DFT results

1. amorphous In-Ga-Zn oxide (In:Ga:Zn = 5:1:3), O atom (neighbours In at 2.05 Å (which has 5 O), Zn at 2.05 Å (4 O), Zn at 2.06 Å (4 O), In at 2.16 Å (5 O); 2.5 Å from the defect) at an O vacancy (charge +2; the missing O was bonded to 2 In and 2 Zn; nearest metals In at 2.3 Å, In at 2.5 Å, Zn at 2.5 Å, Zn at 2.7 Å and Zn at 2.8 Å): LAK on r²SCAN geometries (remark: such values missed their lab check; a learned potential made the glass; includes a lasting rearrangement of the glass) ¹⁷O QCC (C_Q) 2.15 MHz, electric field gradient asymmetry parameter 0.50
2. Zn_Al near the a-Al2O3/a-InGaZn4O7 interface, site in the amorphous Al2O3 film, 1.9 Å off interface 2, CN = 5 (O): HSE06 (remark: one site in one model; a metastable level; the glass itself may hold the carrier; not converged with the cell's size; this method missed its lab check) (0/-1) charge transition level above the VBM of amorphous InGaZn4O7 0.59 eV, E_CBM(a-InGaZn4O7) − ε(0/-1) 1.89 eV, (0/-1) charge transition level above the VBM of amorphous Al2O3 0.58 eV, E_CBM(a-Al2O3) − ε(0/-1) 4.86 eV
3. clean gold (111) surface, ordered monolayer of the phosphonic acid C11H25O3P (R-PO(OH)2 → RPO3H* + ½ H2, R = undecyl): optB88-vdW on rev-vdW-DF2 geometries (remark: this kind of calculation missed its lab check; without the herringbone reconstruction) optimal packing density among 3.43, 3.92 and 4.58 (lowest energy per molecule) 4.58 molecules/nm²
4. H-passivated Si(110) surface with one H per top-layer Si, ordered monolayer of the alkene C14H28 (Si-H* + R-CH=CH2 → Si-CH2CH2R*, R = dodecyl), 3.19 × 10¹⁴ molecules/cm², 2 per cell: optB88-vdW on rev-vdW-DF2 geometries (remark: this kind of calculation missed its lab check; such changes were mostly too negative) work function shift ΔΦ on coating (vacuum-level step, excluding band bending) -0.53 eV
5. HfO2 (Pca21), Ta on Hf's site next to Y on Hf's site, charge -1, spin 1/2, about C1 symmetry, nucleus: Hf with 7 O at 2.04 to 2.24 Å, 3.47 Å from the atom with the most spin: PBEsol on HSE06 geometries (remark: the electron may be partly the host's own) site spin magnetisation (Voronoi-cell integration) 0.009 electrons
6. Si dangling bond (backed by three Si) with added SH near the HfSiO4/Si(001) interface, 0.6 Å from the bottom HfSiO4/Si(001) interface (interface 2), on the Si side: HISS (remark: one site in one model; the site was built around H, so may be tight; a lower structure may be missing; its depth differs with its charge; not checked against measurements) passivation reaction energy (negative if exothermic) exchanging atoms with orthorhombic S8 and H2 molecules (Fermi level at mid-gap of Si) -1.71 eV, reaction energy for passivation by H2S with release of 1/2 H2 (EF at Si mid-gap, negative = exothermic) -1.22 eV
7. Zr-doped Σ11 (113)[1-10] symmetric tilt grain boundary in fcc Al, one segregated atom for every 0.93 nm² of boundary: RPBE (remark: only its sign in r2SCAN was checked against measurements; may depend on the cell's size) effect of solute on work of separation, per solute atom, Rice-Wang (positive = cohesion-enhancing, negative = embrittling), without solute rearrangement to other surface sites 1.17 eV
8. uncoated TiN(100) substrate, ordered monolayer of the amine C4H11N (R-NH2 → RNH2*, R = butyl), 3.2 × 10¹⁴ molecules/cm², 2 per cell: r²SCAN+rVV10 on rev-vdW-DF2 geometries (remark: not checked against measurements) per-molecule reaction energy ΔEr (from the uncoated surface and gaseous reactant, ΔEr < 0 favorable) -1.31 eV, surface work function prior to functionalisation 2.79 eV
9. bare GaAs(110) with an in-plane strain of +3.0%, reaction AsH3(g) → AsH2* + H* (dissociative adsorption; AsH2 goes to the Ga atom and H to the As atom) at two bonded surface atoms (bare Ga and bare As), periodic surface cell, 1.44 nm²: transition-state theory on HSE06-D3(BJ)//r²SCAN+rVV10 (remark: r2SCAN+rVV10 missed its lab check on barriers) log10 of the reaction rate per free site in s⁻¹ from the gas at 1 Torr and 400 °C 0.0, log10 of the reaction rate per free site in s⁻¹ from the gas at 1 Torr and 550 °C 0.5, log10 of the reaction rate per free site in s⁻¹ from the gas at 1 Torr and 700 °C 0.9, log10(k/s⁻¹) from the adsorbed state at 400 °C 4.2, log10(k/s⁻¹) from the adsorbed state at 550 °C 5.7, log10(k/s⁻¹) from the adsorbed state at 700 °C 6.7
10. amorphous indium gallium zinc oxide with an atomic ratio of In:Ga:Zn = 3:2:1, O atom (bonded to 3 In; to 4 In without the defect; 3.00 Å from the defect) at an O vacancy with one H 2.3 Å away (charge -1; as H on metal; the missing O was bonded to 2 In and 2 Ga; the metals nearest to the vacant site are In at 1.8 Å, Ga at 2.2 Å, In at 2.4 Å, Ga at 2.4 Å and In at 2.8 Å): HSE06 on r²SCAN geometries (remark: such values missed their lab check; a learned potential made the glass; metals trap two of the electrons, and in HSE06 such forms are almost never as stable as charge +1) ¹⁷O QCC (C_Q) 3.57 MHz
11. rutile SnO2 (P42/mnm), Cr on Sn's site, charge 0, spin 1, about D2h symmetry, nucleus: O with 3 Sn at 2.05 to 2.06 Å, 3.63 Å from the atom with the most spin, mean of 4 alike: r²SCAN on HSE06 geometries (remark: in a test radical the isotropic part was over 25% off the all-electron value) ¹⁷O isotropic hyperfine coupling constant -0.25 MHz, electron–nuclear dipolar coupling constant T for ¹⁷O (A∥ = A_iso + 2T) -0.11 MHz
12. HfZrO4 (Pc), W on Hf's site next to interstitial O, polar orthorhombic phase, Hf and Zr in alternate (001) planes, charge +1, spin 1/2, about C1 symmetry, nucleus: O with 1 W at 2.04 Å, 2 Zr at 2.15 to 2.34 Å and 1 Hf at 2.49 Å, 2.57 Å from the atom with the most spin: HSE06 (remark: this charge is never the stable one) ¹⁷O A-tensor eigenvalue of smallest magnitude 0.05 MHz, ¹⁷O A-tensor eigenvalue of intermediate magnitude -0.43 MHz, ¹⁷O principal hyperfine coupling constant (largest in magnitude) -9.27 MHz, core correction A1c to the ¹⁷O Fermi-contact hyperfine coupling 1.98 MHz
13. reaction Ni(EtCp)2* → Ni(EtCp)* + (EtCp)* on Al/Ni-terminated NiAl(110) precovered with 4.9 C2H5 per nm², cell cross-section 1.64 nm^2: harmonic transition-state theory on rev-vdW-DF2 (remark: this method missed its lab check on clean surfaces' barriers; only an estimate, as no saddle converged; may be too fast, as any rise to the separated fragments isn't counted) log10 of the rate constant of the forward reaction in s⁻¹ at 200 °C -6.1, log10 of the rate constant of the forward reaction in s⁻¹ at 300 °C -2.9, log10 of the rate constant of the forward reaction in s⁻¹ at 400 °C -0.7, log10 of the unblocked reaction probability per gas-surface encounter at 300 °C (no blocking by the layer) -15.2
14. Si-Si cleavage by HF2⁻(aq) in silicon modeled as the SiF3-SiF3 cluster, 3 additional explicit water molecules, 1 M etchant, associative mechanism: ωB97M-V/SMD//B3LYP-D4 (remark: this method missed its lab check; the change with temperature is unreliable) effective activation Gibbs energy at 80 °C (maximum rise above the lowest preceding minimum, reactants included) 34.9 kJ mol⁻¹, log10 of the Eyring rate constant per bond (s⁻¹) at 80 °C and 1 M etchant 7.7
15. w-Al0.67Sc0.33N(0001) capacitor (Ni(111) electrodes, shorted, V = 0), thickness 8 cation planes, cation-ordered alloy (zigzag chains of the less abundant cation), fcc-Ni strained in plane to the ferroelectric, atomically sharp interfaces, monodomain: r²SCAN+rVV10 (remark: not checked against measurements) zero-field OOP polarization of the mid-film geometry (layered-hexagonal ref.) 106.9 μC cm⁻², displacement field D in the middle of the film 107.1 μC cm⁻², mid-film strain along the film normal, referenced to bulk with identical in-plane lattice constants 0.2 %, mean cation–anion relative polar displacement along the plane normal in the bulk 0.50 Å
16. Cl_i defect in amorphous In-Ga-Zn oxide, cation ratio In:Ga:Zn = 1:4:1, mean over sites, EF = E_CBM, vs. ½Cl2: HSE06 (remark: a learned potential made the glass; not checked against measurements) formation energy at charge -1 -0.92 eV
17. regular Ge-Ge bond with added H and OH near the interface of GeO2 on Ge(001), Ge side of interface 1, d = 1.1 Å: r2SCAN (remark: one site in one model; this method missed its lab check) germanium-hydrogen bond length, charge state 0 1.532 Å, harmonic Ge–H stretching wavenumber in charge state 0 2126 cm-1, anharmonic Ge–H stretching frequency, charge state 0 2067 cm-1, harmonic Ge-D stretching-mode wavenumber in the 0 charge state 1514 cm-1, anharmonic Ge-D stretching frequency, charge state 0 1484 cm-1
18. beta-Si3N4, pair made of boron on the silicon site and aluminum on the silicon site, charge -1, spin 1/2, about Cs symmetry, nucleus: Al with 4 N at 1.82 to 1.90 Å, part of the defect, 1.9 Å from the atom with the most spin: DD-PBE0 on HSE06 geometries (remark: the isotropic part lacks core polarization) isotropic hyperfine parameter a for ²⁷Al -25.5 MHz, b(²⁷Al) = (A∥ − A_iso)/2 -0.35 MHz
19. (CH3)2NNH2 adsorbed on Mo(110) precovered with 1.1 PhMe per nm², cell cross-section 1.75 nm^2: optB88-vdW//rev-vdW-DF2 (remark: the same calculation in rev-vdW-DF2 missed its lab check on clean surfaces; the clean surface's cell may differ in width) change in adsorbate binding energy from the clean surface (positive = weakened, negative = strengthened) 0.23 eV
20. the reaction SiH3N(CH3)2* → SiH2N(CH3)2* + H* on Co/Si-terminated CoSi(100) precovered with 2.6 acac per nm², 1.56 nm² cell, acac: acetylacetonate: r²SCAN+rVV10//rev-vdW-DF2 (remark: the same calculation in rev-vdW-DF2 missed its lab check on clean surfaces' barriers; the energy of spin polarization is rev-vdW-DF2's; the slab's lower magnetic state isn't used; it binds differently on the clean surface; the clean surface's cell may differ in width; the top lies below the separated reactants or products) transition-state destabilisation relative to the clean surface, both energies referenced to the gas (positive = less stable) 1.79 eV
21. α-cristobalite SiO2(101) with 4.9 single silanols per nm², band of the torsion of OH bonded to Si (one mode per cell) at the reacting site after the step O-H* + HfCp(NMe2)3 → O-Hf(NMe2)3* + CpH, 1.6 nm² cell: rev-vdW-DF2 (remark: such values missed their lab check in r2SCAN+rVV10; the product may have lower forms) ν̃_harm 1008 cm-1
22. Hf(OtBu)4 adsorbed on Si0.5Ge0.5(100)-(2×1), with one H on each dimer atom, adsorbed without dissociation, 0.41/nm²: RPBE-D3//r²SCAN+rVV10 (remark: not checked against measurements; one random arrangement of the alloy) adsorbate binding energy Eb (more negative = stronger binding) -0.69 eV
23. single zirconium adatom at the B-type step edge, with its triangular microfacet, on zinc (0001): transition-state theory on RPBE (remark: the same calculation in r2SCAN+rVV10 missed its lab check on barriers; probably depends on the cell's size; the prefactor is assumed, and may be tenfold off) rate constant k(25 °C) per path for terrace hops 0.023 s⁻¹, rate constant k(100 °C) per path for terrace hops 23 s⁻¹, rate constant k(250 °C) per path for terrace hops 65000 s⁻¹, rate constant k(400 °C) per path for terrace hops 5.7e+06 s⁻¹
24. 3C-SiC (F-43m), Mn on Si's site, net spin 4 μB at charge -1 and 5 μB at charge -2: HSE06 (remark: such barriers missed their lab check, and real ones can be far lower) classical electron capture barrier at charge -1 from the configuration coordinate diagram 0.05 eV, ΔEb for e⁻ capture (Marcus), initial charge state -1 0.05 eV, Marcus barrier for valence-band hole capture by the -2 charge state 2.30 eV